Calculated properties

According to LDA, a 2D sheet of antimony triiodide (SbI3) (-1.6% biaxial strain in its plane) has a lowest optical phonon at the zone centre (negative if imaginary) of 29.46 cm⁻¹.
According to PET-MAD-S 1.6 (machine-learned potential), alpha-titanium (P6_3/mmc) (+1.8% shear strain between [0001] and [1-100]) has a lowest optical phonon at the zone centre (negative if imaginary) of 119.5 cm⁻¹.
At the MACE-MPA-0 (machine-learned potential) level, orthorhombic Al4Sb3Bi (Pmm2) shows a lowest optical phonon at the zone centre (negative if imaginary) of 52.54 cm⁻¹.
At the PBE+D3(BJ) level, trigonal hafnium ditelluride (HfTe2) (P-3m1) (-1.5% uniaxial strain along [1-100]) shows a lowest optical phonon at the zone centre (negative if imaginary) of 103.9 cm⁻¹.
According to PBEsol, cubic TiPtSi (F-43m) has a lowest optical phonon at the zone centre (negative if imaginary) of 258.3 cm⁻¹, a mean electronic relative permittivity of 17.94, a long-wavelength refractive index (mean over directions) of 4.236 and a birefringence (extraordinary less ordinary index) of 0.000.
According to PET-OMat-S (machine-learned potential), BiCuSeO (P4/nmm) (-2% biaxial strain in the (110) plane) has a lowest optical phonon at the zone centre (negative if imaginary) of 45.60 cm⁻¹.
At the MACE-MPA-0 (machine-learned potential) level, tetragonal IrCu (P4/mmm) shows a lowest optical phonon at the zone centre (negative if imaginary) of 143.6 cm⁻¹.
According to PET-OMAD-S (machine-learned potential), rhombohedral K4PBr (R-3m) has a lowest optical phonon at the zone centre (negative if imaginary) of 50.81 cm⁻¹.
At the EAM (force field) level, orthorhombic Co3Ag (Pmmm) shows a lowest optical phonon at the zone centre (negative if imaginary) of 114.2 cm⁻¹.
At the PBE level, α-quartz SiO2 (P3221) (+2% uniaxial strain along [0001]) shows a lowest optical phonon at the zone centre (negative if imaginary) of 112.0 cm⁻¹, a mean electronic relative permittivity of 2.401, a long-wavelength refractive index (mean over directions) of 1.550 and a birefringence (extraordinary less ordinary index) of 0.016. In experiments on unstrained SiO2 (quartz, P3121), the refractive index is 1.544 (optical frequencies) and the size of the birefringence is 0.009 (approximate value). In experiments on unstrained SiO2 (α-quartz, P3121), the electronic permittivity is 2.4.
At the Stillinger-Weber (force field) level, Zn2SSe (P3m1) (+2% uniaxial strain along [11-20]) shows a lowest optical phonon at the zone centre (negative if imaginary) of 97.17 cm⁻¹.
According to PBEsol, Ag2CoAl (P4/mmm) (at 2 GPa) has a lowest optical phonon at the zone centre (negative if imaginary) of 96.92 cm⁻¹.
At the SevenNet-0 (machine-learned potential) level, Co2ZrSi2 (I4/mmm) (-0.75% uniaxial strain along [110]) shows a lowest optical phonon at the zone centre (negative if imaginary) of 131.7 cm⁻¹.
At the PET-OMat-S (machine-learned potential) level, rhombohedral In2Ga2AlAs5 (R3m) shows a lowest optical phonon at the zone centre (negative if imaginary) of 33.34 cm⁻¹.
At the LDA level, KMgSb (P4/nmm) (-1.5% biaxial strain in the (110) plane) shows a lowest optical phonon at the zone centre (negative if imaginary) of 77.70 cm⁻¹.
At the PBEsol level, rhombohedral Ge3Si (R3m) shows a lowest optical phonon at the zone centre (negative if imaginary) of 64.68 cm⁻¹.
According to Stillinger-Weber (force field), trigonal Hg4Zn4S7Se (P3m1) (-1.5% uniaxial strain along [0001]) has a lowest optical phonon at the zone centre (negative if imaginary) of 24.59 cm⁻¹.
At the PBE level, rhombohedral InAlO3 (R3m) (-0.75% biaxial strain in the (10-10) plane) shows a lowest optical phonon at the zone centre (negative if imaginary) of 178.2 cm⁻¹.
At the PBE+D3(BJ) level, B8 aluminum arsenide shows a lowest optical phonon at the zone centre (negative if imaginary) of 163.5 cm⁻¹.
At the PET-OMAD-S (machine-learned potential) level, ZrSi3Ge4 (P3m1) shows a lowest optical phonon at the zone centre (negative if imaginary) of -37.28 cm⁻¹.
At the PET-OMAD-S (machine-learned potential) level, orthorhombic MgZnO2 (Cmmm) (+1.6% biaxial strain in the (001) plane, other dimensions held) shows a lowest optical phonon at the zone centre (negative if imaginary) of 75.68 cm⁻¹.
According to MACE-MPA-0 (machine-learned potential), orthorhombic Zr2HfSiO8 (Cmm2) has a lowest optical phonon at the zone centre (negative if imaginary) of 44.39 cm⁻¹.
At the PET-OMat-S+D3(BJ) (machine-learned potential) level, hexagonal WMoS2Se2 (P-6m2) (-1% uniaxial strain along [1-100]) shows a lowest optical phonon at the zone centre (negative if imaginary) of 24.13 cm⁻¹.
At the RPBE level, trigonal SbAlPAs (P3m1) (remark: doubtful: it relaxed to a cell whose proportions differ from the given one's by over 8%) shows a lowest optical phonon at the zone centre (negative if imaginary) of 46.13 cm⁻¹.
At the LDA level, hexagonal GeSiC2 (P-6m2) shows a lowest optical phonon at the zone centre (negative if imaginary) of 47.67 cm⁻¹.
According to PET-OMAD-S+D3(BJ) (machine-learned potential), orthorhombic WMoSe4 (Pmmn) has a lowest optical phonon at the zone centre (negative if imaginary) of 31.26 cm⁻¹.
At the r2SCAN level, CsCl-type rubidium bromide (Pm-3m) (+0.75% uniaxial strain along [110]) shows a lowest optical phonon at the zone centre (negative if imaginary) of 76.25 cm⁻¹.
At the MACE-MPA-0+D3(BJ) (machine-learned potential) level, hexagonal InGaS2 (P-6m2) shows a lowest optical phonon at the zone centre (negative if imaginary) of 25.11 cm⁻¹.
According to GFN1-xTB (tight binding), a 2D sheet of molybdenum diselenide (MoSe2) has a lowest optical phonon at the zone centre (negative if imaginary) of 140.4 cm⁻¹.
At the PET-MAD-S 1.6 (machine-learned potential) level, monoclinic WMoP2As2 (Cm) shows a lowest optical phonon at the zone centre (negative if imaginary) of 147.7 cm⁻¹.
According to GFN1-xTB (tight binding), monoclinic Sn4Ge3Si5 (Cm) has a lowest optical phonon at the zone centre (negative if imaginary) of -36.14 cm⁻¹.
According to PET-OMat-S (machine-learned potential), trigonal barium disilicide (P-3m1) has a lowest optical phonon at the zone centre (negative if imaginary) of 134.7 cm⁻¹.